Relaxed structures from a DFT study of Ar at the Σ5 (001) twist grain boundary in bcc Mo

They can include metastable forms and reference structures, such as a clean host or a free molecule. Learned potentials proposed many of the starting structures, and made any amorphous part.

A slab (ArMo164), relaxed in r2SCAN with the first 32 atoms held:
165
Lattice="9.9636 0 0 0 9.9636 0 0 0 38.3" pbc="T T F"
Mo 6.091 0.108 15.738
Mo 8.925 0.887 15.743
Mo 5.013 2.987 15.703
Mo 1.109 5.09 15.738
Mo 3.943 5.869 15.743
Mo 0.031 7.969 15.703
Mo 1.841 2.189 15.95
Mo 8.189 3.787 15.952
Mo 6.823 7.171 15.95
Mo 3.207 8.769 15.952
Mo 3.747 1.057 17.239
Mo 6.282 4.921 17.241
Mo 8.729 6.039 17.239
Mo 1.3 9.903 17.241
Mo 6.525 2.136 17.725
Mo 3.495 3.86 17.706
Mo 1.543 7.118 17.725
Mo 8.477 8.842 17.706
Mo 9.441 1.721 18.032
Mo 0.591 4.265 18.031
Mo 4.458 6.703 18.032
Mo 5.572 9.247 18.031
Mo 1.653 2.368 19.405
Mo 8.374 3.621 19.4
Mo 6.635 7.35 19.405
Mo 3.392 8.603 19.4
Mo 7.506 0.505 19.589
Mo 4.61 1.551 19.585
Mo 5.417 4.436 19.588
Mo 2.524 5.487 19.589
Mo 9.592 6.533 19.585
Mo 0.435 9.418 19.588
Ar 8.988 0.952 3.147
Mo 6.094 0.223 6.504
Mo 8.901 0.779 6.494
Mo 2.134 2.214 6.504
Mo 4.895 2.774 6.502
Mo 8.113 4.208 6.503
Mo 0.908 4.766 6.5
Mo 4.141 6.196 6.5
Mo 6.893 6.755 6.503
Mo 0.162 8.174 6.505
Mo 2.928 8.745 6.505
Mo 1.035 0.015 7.941
Mo 4.012 0.981 7.949
Mo 7.016 2.006 7.936
Mo 0.025 2.974 7.937
Mo 3.028 4 7.944
Mo 6.004 4.97 7.948
Mo 9.008 5.991 7.946
Mo 2.02 6.96 7.944
Mo 5.024 7.986 7.943
Mo 7.999 8.955 7.933
Mo 6.014 0.006 9.537
Mo 8.999 0.989 9.534
Mo 2.025 1.997 9.549
Mo 5.012 2.985 9.534
Mo 8.005 3.986 9.549
Mo 1.027 4.983 9.539
Mo 4.022 5.978 9.539
Mo 7.008 6.973 9.549
Mo 0.036 7.975 9.534
Mo 3.021 8.964 9.55
Mo 1.034 0.001 11.109
Mo 4.014 0.995 11.112
Mo 7.008 1.996 11.096
Mo 0.033 2.988 11.098
Mo 3.025 3.983 11.1
Mo 6.016 4.98 11.111
Mo 8.996 5.98 11.111
Mo 2.023 6.977 11.101
Mo 5.016 7.971 11.1
Mo 8.005 8.964 11.095
Mo 6.01 0.011 12.673
Mo 9.002 0.986 12.673
Mo 2.016 1.999 12.722
Mo 5.014 2.987 12.665
Mo 8.015 3.982 12.72
Mo 1.027 4.989 12.675
Mo 4.021 5.97 12.676
Mo 6.998 6.977 12.72
Mo 0.035 7.973 12.665
Mo 3.032 8.961 12.722
Mo 7.005 2.012 14.229
Mo 0.033 2.989 14.223
Mo 3.026 3.965 14.231
Mo 2.024 6.995 14.231
Mo 5.016 7.971 14.223
Mo 8.008 8.948 14.229
Mo 1.07 0.007 14.261
Mo 3.978 0.987 14.261
Mo 6.054 4.992 14.26
Mo 8.959 5.967 14.259
Mo 2.522 0.504 21.051
Mo 9.501 1.537 21.054
Mo 6.526 2.494 21.066
Mo 3.499 3.496 21.064
Mo 0.528 4.455 21.055
Mo 7.504 5.486 21.051
Mo 4.519 6.518 21.055
Mo 1.544 7.476 21.066
Mo 8.481 8.478 21.064
Mo 5.51 9.437 21.054
Mo 1.528 2.489 22.621
Mo 8.499 3.504 22.622
Mo 6.51 7.47 22.621
Mo 3.517 8.485 22.622
Mo 7.503 0.505 22.658
Mo 4.517 1.503 22.659
Mo 5.509 4.491 22.658
Mo 2.521 5.487 22.658
Mo 9.499 6.484 22.658
Mo 0.527 9.473 22.658
Mo 2.521 0.504 24.197
Mo 9.496 1.507 24.197
Mo 6.511 2.499 24.196
Mo 3.517 3.492 24.203
Mo 0.531 4.491 24.196
Mo 7.502 5.486 24.197
Mo 4.514 6.489 24.197
Mo 1.529 7.481 24.196
Mo 8.499 8.474 24.203
Mo 5.513 9.472 24.196
Mo 7.501 0.509 25.804
Mo 4.522 1.504 25.803
Mo 1.528 2.498 25.782
Mo 8.497 3.493 25.796
Mo 5.511 4.49 25.802
Mo 2.52 5.491 25.804
Mo 9.503 6.486 25.803
Mo 6.509 7.48 25.782
Mo 3.515 8.475 25.796
Mo 0.529 9.472 25.802
Mo 2.521 0.496 27.344
Mo 9.486 1.504 27.342
Mo 6.508 2.499 27.317
Mo 3.529 3.494 27.345
Mo 0.529 4.502 27.341
Mo 7.503 5.478 27.344
Mo 4.505 6.485 27.342
Mo 1.527 7.481 27.317
Mo 8.511 8.476 27.345
Mo 5.511 9.484 27.341
Mo 1.526 2.498 28.899
Mo 6.507 7.48 28.899
Mo 7.484 0.516 28.982
Mo 4.524 1.524 28.984
Mo 8.492 3.477 28.983
Mo 5.531 4.483 28.982
Mo 2.502 5.497 28.982
Mo 9.506 6.505 28.984
Mo 3.51 8.459 28.983
Mo 0.549 9.465 28.982
Mo 6.509 2.501 30.324
Mo 1.528 7.483 30.324
Mo 2.535 0.637 30.422
Mo 9.626 1.49 30.421
Mo 3.388 3.51 30.424
Mo 0.515 4.364 30.42
Mo 7.517 5.619 30.422
Mo 4.644 6.471 30.421
Mo 8.37 8.492 30.424
Mo 5.497 9.345 30.42
Mo 1.525 2.502 31.806
Mo 6.507 7.484 31.806

A slab (ArMo164), relaxed in r2SCAN with the first 32 atoms held:
165
Lattice="9.9636 0 0 0 9.9636 0 0 0 38.3" pbc="T T F"
Mo 6.091 0.108 15.738
Mo 8.925 0.887 15.743
Mo 5.013 2.987 15.703
Mo 1.109 5.09 15.738
Mo 3.943 5.869 15.743
Mo 0.031 7.969 15.703
Mo 1.841 2.189 15.95
Mo 8.189 3.787 15.952
Mo 6.823 7.171 15.95
Mo 3.207 8.769 15.952
Mo 3.747 1.057 17.239
Mo 6.282 4.921 17.241
Mo 8.729 6.039 17.239
Mo 1.3 9.903 17.241
Mo 6.525 2.136 17.725
Mo 3.495 3.86 17.706
Mo 1.543 7.118 17.725
Mo 8.477 8.842 17.706
Mo 9.441 1.721 18.032
Mo 0.591 4.265 18.031
Mo 4.458 6.703 18.032
Mo 5.572 9.247 18.031
Mo 1.653 2.368 19.405
Mo 8.374 3.621 19.4
Mo 6.635 7.35 19.405
Mo 3.392 8.603 19.4
Mo 7.506 0.505 19.589
Mo 4.61 1.551 19.585
Mo 5.417 4.436 19.588
Mo 2.524 5.487 19.589
Mo 9.592 6.533 19.585
Mo 0.435 9.418 19.588
Mo 8.78 1.109 6.5
Mo 2.246 1.884 6.504
Mo 4.793 3.1 6.502
Mo 8.227 3.88 6.504
Mo 0.806 5.091 6.501
Mo 4.243 5.868 6.501
Mo 6.786 7.078 6.504
Mo 0.256 7.859 6.502
Mo 2.804 9.074 6.504
Mo 6.233 9.85 6.5
Mo 1.017 0.008 7.944
Mo 4.032 0.987 7.944
Mo 6.993 1.999 7.941
Mo 0.048 2.98 7.94
Mo 3.008 3.991 7.943
Mo 6.025 4.974 7.946
Mo 8.988 5.984 7.946
Mo 2.041 6.968 7.943
Mo 5.001 7.979 7.94
Mo 8.019 8.959 7.941
Mo 6.013 0.001 9.538
Mo 8.999 0.994 9.538
Mo 2.028 1.992 9.55
Mo 5.012 2.988 9.534
Mo 8.007 3.983 9.549
Mo 1.026 4.986 9.538
Mo 4.023 5.973 9.538
Mo 7.006 6.976 9.549
Mo 0.037 7.971 9.534
Mo 3.021 8.967 9.55
Mo 4.015 0.996 11.111
Mo 7.005 1.994 11.098
Mo 0.034 2.988 11.098
Mo 3.024 3.982 11.099
Mo 6.017 4.98 11.109
Mo 8.995 5.979 11.109
Mo 2.025 6.977 11.099
Mo 5.015 7.97 11.098
Mo 8.008 8.964 11.098
Mo 1.034 9.962 11.11
Mo 6.013 0.007 12.674
Mo 9 0.988 12.675
Mo 2.018 1.996 12.721
Mo 5.014 2.99 12.665
Mo 8.016 3.981 12.721
Mo 1.026 4.992 12.673
Mo 4.023 5.967 12.674
Mo 6.996 6.978 12.721
Mo 0.035 7.969 12.665
Mo 3.032 8.962 12.721
Mo 7.006 2.013 14.229
Mo 0.034 2.987 14.222
Mo 3.026 3.965 14.229
Mo 2.024 6.994 14.23
Mo 5.016 7.972 14.222
Mo 8.007 8.947 14.229
Mo 1.073 0.006 14.261
Mo 3.976 0.988 14.26
Mo 6.051 4.99 14.26
Mo 8.961 5.968 14.259
Mo 2.522 0.504 21.052
Mo 9.501 1.536 21.055
Mo 6.526 2.494 21.066
Mo 3.5 3.496 21.064
Mo 0.528 4.455 21.054
Mo 7.504 5.486 21.051
Mo 4.519 6.518 21.054
Mo 1.544 7.476 21.066
Mo 8.481 8.478 21.064
Mo 5.51 9.437 21.055
Mo 1.528 2.488 22.621
Mo 8.499 3.503 22.622
Mo 6.51 7.47 22.621
Mo 3.517 8.484 22.622
Mo 7.503 0.505 22.658
Mo 4.517 1.502 22.658
Mo 5.509 4.49 22.658
Mo 2.521 5.487 22.658
Mo 9.499 6.484 22.659
Mo 0.527 9.472 22.658
Mo 2.521 0.503 24.197
Mo 9.496 1.506 24.197
Mo 6.511 2.498 24.196
Mo 3.518 3.491 24.203
Mo 0.531 4.49 24.196
Mo 7.503 5.485 24.197
Mo 4.514 6.488 24.197
Mo 1.529 7.48 24.196
Mo 8.499 8.473 24.203
Mo 5.513 9.472 24.196
Mo 7.501 0.508 25.804
Mo 4.521 1.503 25.803
Mo 1.528 2.497 25.782
Mo 8.497 3.492 25.795
Mo 5.511 4.489 25.802
Mo 2.52 5.49 25.805
Mo 9.504 6.484 25.803
Mo 6.509 7.479 25.782
Mo 3.515 8.474 25.796
Mo 0.529 9.47 25.803
Mo 2.521 0.494 27.344
Mo 9.487 1.502 27.342
Mo 6.509 2.498 27.317
Mo 3.528 3.493 27.344
Mo 0.53 4.502 27.341
Mo 7.503 5.478 27.344
Mo 4.504 6.485 27.342
Mo 1.527 7.48 27.318
Mo 8.511 8.475 27.345
Mo 5.511 9.483 27.341
Mo 1.526 2.497 28.899
Mo 6.508 7.479 28.899
Mo 7.483 0.514 28.981
Mo 4.524 1.523 28.983
Mo 8.492 3.475 28.982
Mo 5.532 4.482 28.981
Mo 2.502 5.498 28.983
Mo 9.508 6.504 28.985
Mo 3.508 8.457 28.984
Mo 0.549 9.462 28.983
Mo 6.509 2.5 30.324
Mo 1.527 7.482 30.333
Mo 2.537 0.64 30.422
Mo 9.624 1.487 30.421
Mo 3.39 3.511 30.423
Mo 0.513 4.357 30.419
Mo 7.518 5.615 30.422
Mo 4.649 6.468 30.42
Mo 8.365 8.493 30.422
Mo 5.495 9.346 30.419
Mo 1.526 2.5 31.805
Mo 6.507 7.482 31.805
Ar 1.514 7.48 33.461
